Computed values

the gas-phase reaction Zn(SiMe3)2 → Zn(SiMe3) + SiMe3 by a collision-limit estimate on CCSD(T)//PBE0-D3(BJ) (remark: not checked against measurements) -> log10 of an upper bound on the high-pressure rate constant in s⁻¹ at 200 °C -11.0, log10 of an upper bound on the high-pressure rate constant in s⁻¹ at 300 °C -5.7, log10 of an upper bound on the high-pressure rate constant in s⁻¹ at 400 °C -2.0
splitting of Al(CH3)3* into Al(CH3)2* + CH3* on the mixed aluminum/iridium-terminated IrAl(110) surface by RPBE//rev-vdW-DF2 (remark: this method puts whole depositions too far uphill; a bond is so stretched that an adsorbate may be little more than its pieces) -> reaction energy relative to isolated adsorbed species, without coadsorbate interactions -0.28 eV
PdLa (Cmcm) by r2SCAN + Boltzmann transport (remark: this method missed its lab check) -> ρph along the a axis at 373 K 30.0 uOhm cm, electrical resistivity due to phonon scattering at 373 K, current along b 38.7 uOhm cm, phonon-limited electrical resistivity along c at 373 K 22.0 uOhm cm, orientationally averaged phonon-limited resistivity at 373 K 28.7 uOhm cm
a-InGaO (In:Ga = 2:1), O atom (bonded to 1 In and 2 Ga; 2.89 Å from the defect) at interstitial H (charge -1; as H on metal; nearest metals Ga at 1.8 Å, In at 1.8 Å, In at 2.9 Å, Ga at 3.0 Å and Ga at 3.3 Å) by LAK on r2SCAN geometries (remark: such values missed their lab check; a learned potential made the glass; usually not the lowest form at this charge) -> electric quadrupole coupling constant C_Q of the O-17 nucleus 5.71 MHz